According to r2SCAN, Zr3TaN2 (Cmcm) has a permittivity at 633 nm (ε1) of 4.8 and a permittivity at 633 nm (ε2) of 14.

According to r2SCAN, Se4Ta (P4/mcc) has a permittivity at 633 nm (ε1) of 12 and a permittivity at 633 nm (ε2) of 11.

At the r2SCAN level, CaCuAu (C2/m) shows a permittivity at 633 nm (ε1) of -4.7 and a permittivity at 633 nm (ε2) of 18.

At the r2SCAN level, bcc Tb shows a permittivity at 633 nm (ε1) of 0.87 and a permittivity at 633 nm (ε2) of 13.

At the r2SCAN level, Sr2InGa2 (C2/m) shows a permittivity at 633 nm (ε1) of 3.1 and a permittivity at 633 nm (ε2) of 23.

According to r2SCAN+rVV10, Sr3Mg2Sb4 (C2/m) has a permittivity at 633 nm (ε1) of 13 and a permittivity at 633 nm (ε2) of 2.9.

According to r2SCAN, Fe2GaInRh2Ti2 (P-4m2) has a permittivity at 633 nm (ε1) of 5.8 and a permittivity at 633 nm (ε2) of 18.

According to r2SCAN, ZrV4Mo5 (P4/mmm) has a permittivity at 633 nm (ε1) of -4.4 and a permittivity at 633 nm (ε2) of 28.

According to r2SCAN, TaVW14 (Cmmm) has a permittivity at 633 nm (ε1) of 0.23 and a permittivity at 633 nm (ε2) of 25.

According to r2SCAN, Cu2Pd9Sb (P4/mmm) has a permittivity at 633 nm (ε1) of -11 and a permittivity at 633 nm (ε2) of 19.

At the r2SCAN level, Ge7Ir3Sr (R-3c) shows a permittivity at 633 nm (ε1) of 15 and a permittivity at 633 nm (ε2) of 20.

According to r2SCAN, Ga3Ru4Ti2 (P-3m1) has a permittivity at 633 nm (ε1) of 25 and a permittivity at 633 nm (ε2) of 34.

According to r2SCAN, Cu5Ga7La (Imm2) has a permittivity at 633 nm (ε1) of -11 and a permittivity at 633 nm (ε2) of 36.

According to r2SCAN, Sc2MgTiN (P4/mmm) has a permittivity at 633 nm (ε1) of 5.1 and a permittivity at 633 nm (ε2) of 17.

According to r2SCAN, GeLa2Ni2Si (P-6m2) has a permittivity at 633 nm (ε1) of -0.85 and a permittivity at 633 nm (ε2) of 12.

According to r2SCAN, β1-NiZn has a permittivity at 633 nm (ε1) of -7.1 and a permittivity at 633 nm (ε2) of 14.

At the r2SCAN level, Ta6NbMo5 (Cmmm) shows a permittivity at 633 nm (ε1) of -2.8 and a permittivity at 633 nm (ε2) of 16.

At the r2SCAN level, Ga2MgSr2 (C2/m) shows a permittivity at 633 nm (ε1) of -2.1 and a permittivity at 633 nm (ε2) of 17.

At the r2SCAN level, Ti (P6_3/mmc) shows a permittivity at 633 nm (ε1) of -0.05 and a permittivity at 633 nm (ε2) of 21.

According to r2SCAN, MgO6SbSr2 (Fm-3m) has a permittivity at 633 nm (ε1) of 1.3 and a permittivity at 633 nm (ε2) of 0.29.

At the r2SCAN level, HfNbTiZr (P4mm) shows a permittivity at 633 nm (ε1) of -4.5 and a permittivity at 633 nm (ε2) of 25.

According to r2SCAN+rVV10, BaGeP (Pmma) has a permittivity at 633 nm (ε1) of 5.5 and a permittivity at 633 nm (ε2) of 7.5.

According to r2SCAN, Al4LaRhSi2 (P4/mmm) has a permittivity at 633 nm (ε1) of 0.80 and a permittivity at 633 nm (ε2) of 26.

According to r2SCAN, Mg4PtRh3 (I4/mmm) has a permittivity at 633 nm (ε1) of -8.4 and a permittivity at 633 nm (ε2) of 15.

At the r2SCAN level, Mg5Y4 (I4/mmm) shows a permittivity at 633 nm (ε1) of -8.6 and a permittivity at 633 nm (ε2) of 16.

At the r2SCAN level, Al9BaRh2 (P6/mmm) shows a permittivity at 633 nm (ε1) of 13 and a permittivity at 633 nm (ε2) of 38.

According to r2SCAN, Mg3Al13 (Amm2) has a permittivity at 633 nm (ε1) of -45 and a permittivity at 633 nm (ε2) of 34.

According to r2SCAN, GaPt5Ti (P4/mmm) has a permittivity at 633 nm (ε1) of 16 and a permittivity at 633 nm (ε2) of 39.

At the r2SCAN level, RuPtGa2 (P4/mmm) shows a permittivity at 633 nm (ε1) of -0.19 and a permittivity at 633 nm (ε2) of 16.

At the r2SCAN level, Co3TaTi2 (P4/mmm) shows a permittivity at 633 nm (ε1) of 12 and a permittivity at 633 nm (ε2) of 19.

At the r2SCAN level, La4Rh2Au (I-42d) shows a permittivity at 633 nm (ε1) of -1.3 and a permittivity at 633 nm (ε2) of 19.

According to r2SCAN, BPd3Sr (Pm-3m) has a permittivity at 633 nm (ε1) of 3.6 and a permittivity at 633 nm (ε2) of 21.